First-principles data

- Mg2TiCl6 (space group P-31m), element: Ti: r2SCAN+U+V (U and V by linear response) largest atomic magnetic moment from r²SCAN+U+V 1.61 μ_B